{"formula": "Cu1 Y2 Zr1", "sg": "P4/mmm", "xc": "r²SCAN", "average QTAIM atomic volume of Y [Å^3]": 18.7, "average QTAIM atomic volume of Zr [Å^3]": 33.9, "average QTAIM atomic volume of Cu [Å^3]": 25.1}
{"formula": "Ga1 La2 Ni1 Se5", "sg": "Cmc2₁", "xc": "r²SCAN", "Ga quadrupolar coupling magnitude [MHz]": 5.88, "highest pure quadrupole resonance frequency of gallium [MHz]": 3.04}
{"formula": "Ca2 Mg4 Zn3", "sg": "C2/m", "xc": "r²SCAN", "N_3d(EF) of Ca in states/(eV·Ca atom)": 0.55, "N_3d(EF) of Zn in states/(eV·Zn atom)": 0.005}
{"formula": "C₇H₉N", "sg": "C2/c", "xc": "r2SCAN + spin-orbit coupling", "spin-splitting energy ΔE (VB) [meV]": 0.00, "spin-splitting coefficient αVB [eV Å]": 0.00, "spin-splitting energy ΔE (CB) [meV]": 0.00, "conduction-band spin-splitting coefficient α [eV Å]": 0.00}
{"formula": "K3 Rb3 S2 Se4", "sg": "P6̄2m", "xc": "r2SCAN+rVV10", "electron effective mass for density of states calculations [m0]": 0.79, "effective DOS Nc (T = 300 K) [per cm³]": 1.8e+19, "CB1–CB2 separation [eV]": 0.27, "hole eff. mass [m0]": 2.2, "mh* (DOS) [m0]": 3.7, "effective DOS Nv (T = 300 K) [per cm³]": 1.8e+20}
{"formula": "Cu1 Hg1 O4 Pt1", "sg": "Imma", "xc": "r²SCAN", "unsigned on-site spin magnetic moment (Cu, w/ SOC) [μB]": 0.62}
{"formula": "Hf1 In3 Sc5", "sg": "P6₃/mcm", "xc": "r²SCAN", "calculated band-gap energy (incl. SOC) [eV]": 0.00}
{"formula": "I8 Np1 Zn2", "sg": "C2/m", "xc": "r2SCAN+rVV10", "mean atomic volume [Å3/atom]": 39.7}
{"formula": "K₂ZnCr₄O₁₄·2H₂O", "sg": "P1̄", "xc": "r²SCAN", "elastic constant C45 [GPa]": -5.1, "elastic constant C46 [GPa]": -1.6, "elastic constant C56 [GPa]": 0.5}
{"formula": "As4 Si1 Te7", "sg": "P3̄m1", "xc": "HSE06", "calculated direct band gap [eV]": 0.37, "calculated band-gap energy (incl. SOC) [eV]": 0.16, "calculated minimum direct band gap with spin-orbit coupling [eV]": 0.32}
{"formula": "Sc2ZnP", "sg": "Amm2", "xc": "r²SCAN", "average QTAIM atomic volume of Sc [Å^3]": 12.0, "average QTAIM atomic volume of Zn [Å^3]": 22.2, "average QTAIM atomic volume of P [Å^3]": 25.4}
{"formula": "Cu7 Hf2", "sg": "C2/m", "xc": "r²SCAN", "spectral reflectance R(λ) at 450 nm [%]": 53, "spectral reflectance R(λ) at 550 nm [%]": 57, "spectral reflectance R(λ) at 633 nm [%]": 62, "spectral reflectance R(λ) at 650 nm [%]": 62}